When (NH4)2C6O8N6 [C2/m] is calculated with r²SCAN+rVV10, the formation energy is -0.23 eV atom⁻¹. When La8NiCu2 [C2/m] is calculated with r²SCAN (remark: metallic, and in good metals electrons carry most of the heat), the Pugh's ratio B/G is 3.54, the longitudinal wave velocity is 2.83 km/s, the shear-wave speed cs is 1.28 km/s, the average sound velocity is 1.44 km/s, the TD is 140 K and the minimum lattice thermal conductivity κ_min is 0.32 W/(m K). When the cesium lithium plutonium bromide Cs3Li2PuBr8 [No. 164] is calculated with r²SCAN+U, the formation energy is -1.92 eV atom⁻¹. When Sr6Ge2NF [Fm-3m] is calculated with r²SCAN with spin–orbit coupling, the r2SCAN+SOC band gap is 0.18 eV. When intermetallic Sr2Au2Bi3 [No. 12] is calculated with r²SCAN+rVV10, the plasma frequency is 3.49 eV, the rms band velocity at the Fermi level is 6.76 ×10⁵ m/s, the ρ·λ is 28.8 ×10⁻¹⁶ Ω m², the lowest plasma frequency ωp is 2.41 eV, the maximum plasma energy ħω_p is 4.39 eV and the resistivity × MFP along the best axis is 19.8 ×10⁻¹⁶ Ω m². When CaMg3SiN4 [No. 88] is calculated with r²SCAN, the E_hull is 0.0 meV/atom, the cohesive energy Ec is 4.65 eV atom⁻¹ and the density is 3.02 g/cc. We ran r²SCAN on CdZnS2 [P-4m2] and found that its band gap pressure coefficient is 44.0 meV/GPa, its calculated derivative of the band gap with respect to ln V is -3.02 eV, its calculated rate of change of the minimum vertical gap with the natural logarithm of volume is -3.02 eV and its bulk modulus of elasticity is 68.7 GPa. Experimentally, Cd0.5Zn0.5S (alloy) has a pressure slope of the gap of 53 meV/GPa. When intermetallic Co5Ga [No. 12] is calculated with r²SCAN, the avg. Bader vol. (Co) is 11.2 Å^3 and the avg. Bader vol. (Ga) is 11.7 Å^3.